## rhombohedral Sc2 Sn1 Te4 (R$\bar{3}$m), on the lattice of GeSc2Te4
rVV10 results
G$_{Hill}$: 22.23 GPa
Young's modulus (Voigt–Reuss–Hill average): 57.35 GPa
c$_{11}$: 77.77 GPa
c$_{12}$: 27.34 GPa
c$_{13}$: 31.57 GPa

## BeO (F-43m)
SevenNet-0+D3(BJ) (machine-learned potential) results
G$_{Hill}$: 143.6 GPa
Young's modulus (Voigt–Reuss–Hill average): 357.2 GPa
c$_{11}$: 351.8 GPa
c$_{12}$: 172.2 GPa
c$_{44}$: 196.8 GPa
experiment: BeO (P63mc): Young's modulus = 345 GPa; BeO (bromellite, P63mc): shear modulus = 161.8 GPa (ultrasonic)